Calculated properties

compound; symmetry; system; functional; VBM depth below vacuum [eV]
orthorhombic Mg2TeO5; Cmcm; (110)-oriented surface; DFT-r2SCAN; 7.1
monoclinic NaMgBO3; C2/c; (011)-oriented surface; r2SCAN+rVV10; 4.8